DFT results

Q: What does PBEsol ΔSCF on r2SCAN+rVV10 geometries give for a surface Si atom (bonded to 3 N, and to Cl of the adsorbate; 0.4 Å above the adsorbate-free surface's top heavy atom; Si-N 1.68 to 1.76 Å, Si-adsorbate Cl 2.05 Å) beside reacted SiCl4 (split into Cl2Si (on N) and 2 × Cl (on Si)) on pristine (10-10) facet of β-phase Si3N4 (areal coverage of 0.76 per square nanometer) (remark: its lab check passed, but had no case like this; other products may be lower)?
A: The Si 2p3/2 core ionization energy (relative to the vacuum level of the surface with no adsorbate, calibrated using one experimental peak) is 108.12 eV and the Si 2p3/2 core-level shift with respect to the substrate line is 0.85 eV.

Q: What does PBEsol ΔSCF on r2SCAN+rVV10 geometries give for a Si atom (bonded to 4 O) of intact adsorbed Si(OEt)4 on fluorinated monoclinic HfO2(-111), with 18.3 F per nm² (coverage 0.76 per nm²) (remark: its lab check passed, but had no case like this; the surface is metastable, as it has a lower form; a bond of the surface opens)?
A: The Si 2p3/2 core ionization energy (relative to the vacuum level of the surface with no adsorbate, calibrated using one experimental peak) is 109.47 eV.

Q: What does HSE06 ΔSCF on r2SCAN+rVV10 geometries give for a surface Si atom (bonded to O and 2 C, and to F of the adsorbate; 1.4 Å below the adsorbate-free surface's top heavy atom) beside reacted SF4 (split into CH3F3S (with CH3 from the slab, with no bond to the surface) and F (on Si)) on (101) face of alpha-cristobalite SiO2 with 2.4 O-bound trimethylsilyl groups and 2.4 OH groups per square nanometre (areal coverage of 0.61 per square nanometer) (remark: its lab check passed, but had no case like this; one of several forms of this termination; other products may be lower)?
A: The Si 2p3/2 core ionization energy (relative to the vacuum level of the surface with no adsorbate, calibrated using one experimental peak) is 106.84 eV and the Si 2p3/2 core-level shift with respect to the substrate line is -1.03 eV.

Q: What does PBEsol ΔSCF on r2SCAN+rVV10 geometries give for a Si atom (in a molecule with no bond to the surface; bonded to N and 3 C; one of 2 alike) of intact adsorbed SiMe3(NHSiMe3) on OH- and H-passivated Si(100)-2×1 (one of each per dimer, OH lining one side of the row and H the other) (areal coverage of 0.85 per square nanometer) (remark: its lab check passed, but had no case like this; the surface is metastable, as it has a lower form)?
A: The Si 2p3/2 core ionization energy (relative to the vacuum level of the surface with no adsorbate, calibrated using one experimental peak) is 105.04 eV and the Si 2p3/2 core-level shift with respect to the substrate line is 1.33 eV.

Q: What does HSE06 ΔSCF on r2SCAN+rVV10 geometries give for a surface Si atom (bonded to O and 2 N, and to O of the adsorbate; 1.5 Å below the adsorbate-free surface's top heavy atom) beside reacted O2 (split into O (on N) and O (on Si)) on NH2-, OH- and NH-terminated amorphous Si2N2O (1.7, 3.4 and 3.4 per nm², respectively) (areal coverage of 0.85 per square nanometer) (remark: its lab check passed, but had no case like this; one small patch, and a learned potential made the glass; the surface is metastable, as it has a lower form; other products may be lower)?
A: The Si 2p3/2 core ionization energy (relative to the vacuum level of the surface with no adsorbate, calibrated using one experimental peak) is 106.46 eV and the Si 2p3/2 core-level shift with respect to the substrate line is -0.25 eV.

Q: What does RPBE ΔSCF on r2SCAN+rVV10 geometries give for a surface Si atom (bonded to 2 Si and 4 Ti, and to Si of the adsorbate; 0.1 Å above the adsorbate-free surface's top heavy atom) beside reacted SiMe3F (split into C3H9Si (on Si and Ti) and F (on Ti)) on bare C54-TiSi2(001) (coverage 0.64 per nm²) (remark: its lab check passed, but had no case like this; the thin slab distorts; the surface is metastable, as it has a lower form; other products may be lower)?
A: The Si 2p3/2 core-level binding energy relative to EF (calibrated against one experimental peak) is 99.17 eV and the Si 2p3/2 core-level shift with respect to the substrate line is 0.09 eV.

Task: estimate the HSE06 ΔSCF on r2SCAN+rVV10 geometries result for a Si atom (in ClH2Si; bonded to 2 H and Cl, and to O of the surface) of reacted SiH2Cl2 (split into ClH2Si (on O) and Cl (on Al)) on bare amorphous Al2O3 (coverage 0.90 per nm²) (remark: its lab check passed, but had no case like this; one small patch, and a learned potential made the glass; other products may be lower).
Answer: Si 2p3/2 core ionization energy (relative to the vacuum level of the surface with no adsorbate, calibrated using one experimental peak) 108.20 eV

Q: What does r2SCAN ΔSCF on r2SCAN+rVV10 geometries give for a Si atom (in SiH3; bonded to 3 H, and to 4 Cu of the surface; one of 2 alike) of reacted Si2H6 (split into 2 × SiH3 (on Cu)) on adsorbate-free Cu (100) facet (areal coverage of 0.99 per square nanometer) (remark: its lab check passed, but had no case like this; other products may be lower)?
A: The Si 2p3/2 core-level binding energy relative to EF (calibrated against one experimental peak) is 99.97 eV.

Task: estimate the r2SCAN ΔSCF on r2SCAN+rVV10 geometries result for a surface Si atom (bonded to 3 Ge, and to O of the adsorbate; 1.6 Å below the adsorbate-free surface's top heavy atom) beside reacted N2O (split into N2 (with no bond to the surface) and O (on Si)) on bare Si0.5Ge0.5(100), with buckled dimers (p(2×2)) (coverage 0.82 per nm²) (remark: one random arrangement of the alloy; other products may be lower).
Answer: Si 2p3/2 core ionization energy (relative to the vacuum level of the surface with no adsorbate, calibrated using one experimental peak) 104.95 eV, Si 2p3/2 core-level shift with respect to the substrate line 0.74 eV, Si 2p3/2 BE shift from the substrate line (initial-state part only) 0.55 eV and ΔBE_final(Si 2p3/2) vs. substrate peak 0.19 eV

Q: What does RPBE ΔSCF on r2SCAN+rVV10 geometries give for a surface Si atom (bonded to 4 Co and 2 Si, and to Ti of the adsorbate; 1.4 Å below the adsorbate-free surface's top heavy atom) beside reacted TiI4 (split into I3Ti (on Co and Si) and I (on Co and Si)) on bare CoSi2(111), ending in a Si-Co-Si trilayer (coverage 0.91 per nm²) (remark: its lab check passed, but had no case like this; other products may be lower)?
A: The Si 2p3/2 core-level binding energy relative to EF (calibrated against one experimental peak) is 99.74 eV and the Si 2p3/2 core-level shift with respect to the substrate line is 0.25 eV.

Task: estimate the PBEsol ΔSCF on r2SCAN+rVV10 geometries result for a Si atom (bonded to C and 3 Cl) of intact adsorbed SiMeCl3 on (2×2)-O_hcp/Ru(0001) at θ_O = 0.25 (areal coverage of 0.99 per square nanometer) (remark: its lab check passed, but had no case like this; at best metastable, as a reacted form is lower).
Answer: Si 2p3/2 core-level binding energy relative to EF (calibrated against one experimental peak) 102.56 eV

Q: What does r2SCAN ΔSCF on r2SCAN+rVV10 geometries give for a Si atom (in Cl3Si; bonded to 3 Cl, and to Zn of the surface) of the adsorbed product of the step Si2Cl6 → SiCl3* + SiCl3* (SiCl3 = trichlorosilyl) on bare wurtzite ZnO(10-10) (coverage 0.75 per nm²) (remark: its lab check passed, but had no case like this; the product may have lower forms)?
A: The Si 2p3/2 core ionization energy (relative to the vacuum level of the surface with no adsorbate, calibrated using one experimental peak) is 107.37 eV.

Task: estimate the PBEsol ΔSCF on r2SCAN+rVV10 geometries result for a surface Si atom (bonded to 4 Ni and Si, and to N of the adsorbate; 0.1 Å above the adsorbate-free surface's top heavy atom; one of 2 alike) beside reacted Ta(NMe2)5 (split into C8H24N4Ta (on Ni and Si) and C2H6N (on Ni and Si)) on bare NiSi(010), in the setting Pnma, whose b is the shortest axis (coverage 0.44 per nm²) (remark: its lab check passed, but had no case like this; the thin slab distorts; the surface is metastable, as it has a lower form; other products may be lower).
Answer: Si 2p3/2 core-level binding energy relative to EF (calibrated against one experimental peak) 100.05 eV and Si 2p3/2 core-level shift with respect to the substrate line 0.29 eV

Task: estimate the HSE06 ΔSCF on r2SCAN+rVV10 geometries result for a Si atom (in Cl5Si2; bonded to 2 Cl and Si, and to O of the surface) of the adsorbed product of the step O-H* + Si2Cl6 → O-Si(SiCl3)Cl2* + HCl (SiCl3 = trichlorosilyl) on GaAs(110) with 1 ML of OH on Ga and 1 ML of H on As (1 ML = one per top-layer atom of that element) (areal coverage of 0.74 per square nanometer) (remark: its lab check passed, but had no case like this; the surface is metastable, as it has a lower form; the product may have lower forms).
Answer: Si 2p3/2 core ionization energy (relative to the vacuum level of the surface with no adsorbate, calibrated using one experimental peak) 107.41 eV

Task: estimate the RPBE ΔSCF on r2SCAN+rVV10 geometries result for a Si atom (bonded to 3 H and N, and to 3 Co of the surface; one of 2 alike) of intact adsorbed trisilylamine on adsorbate-free Co (0001) facet (areal coverage of 1.19 per square nanometer) (remark: its lab check passed, but had no case like this; at best metastable, as a reacted form is lower).
Answer: Si 2p3/2 core-level binding energy relative to EF (calibrated against one experimental peak) 100.44 eV

Q: What does PBEsol ΔSCF on r2SCAN+rVV10 geometries give for a Si atom (bonded to 2 H and 2 Cl, and to O of the surface) of intact adsorbed SiH2Cl2 on AlN(0001), with OH on three in four of the top Al atoms and H2O on the rest (coverage 1.00 per nm²) (remark: its lab check passed, but had no case like this; the slab has an unscreened polarization field; the surface is metastable, as it has a lower form; the slab's own field lowers the top's lines by roughly 0.55 eV against the substrate's; at best metastable, as a reacted form is lower; a bond of the surface opens)?
A: The Si 2p3/2 core ionization energy (relative to the vacuum level of the surface with no adsorbate, calibrated using one experimental peak) is 106.24 eV.

Task: estimate the r2SCAN ΔSCF on r2SCAN+rVV10 geometries result for a Si atom (bonded to 3 Cl and Si) of intact adsorbed Si2Cl6 on bare (10-10) face of GaN (areal coverage of 1.01 per square nanometer) (remark: its lab check passed, but had no case like this; partly dissociated, with a bond stretched by over 18%; at best metastable, as a reacted form is lower).
Answer: Si 2p3/2 core ionization energy (relative to the vacuum level of the surface with no adsorbate, calibrated using one experimental peak) 107.73 eV

Task: estimate the r2SCAN ΔSCF on r2SCAN+rVV10 geometries result for a Si atom (in SiH2; bonded to 2 H, and to 2 N of the surface) of reacted SiH2I2 (split into SiH2 (on N) and 2 × I (with no bond to the surface)) on TiN(111), with a full layer of NH in the places of the next N (coverage 1.08 per nm²) (remark: its lab check passed, but had no case like this; an idealized termination; other products may be lower).
Answer: Si 2p3/2 core-level binding energy relative to EF (calibrated against one experimental peak) 100.89 eV